First-principles data

InGaZnO4 in P2/m, Si on Ga's site next to a vacancy of O, with its cations ordered, on the O site with 1 Ga + 3 In neighbours at a mean 2.15 Å, net spin 1 μB at charge +2 and 0 μB at charge +1, in a metastable form at charge +1 / DFT-HSE06 (remark: one charge is never the lowest (negative U); the pair isn't bound at some charges) / mass-weighted displacement ΔQ between the charge states (+2/+1): 3.83 amu^½ Å / largest displacement of an atom between the charge states (+2/+1): 0.21 Å